First-principles data

[HSE12s] Ba2CaCu2ZnO6 (P4/mmm), (101) facet, t_film = 7.3 Å (remark: doubtful: it includes the strain energy of another functional's geometry): E_surf = 0.53 J/m²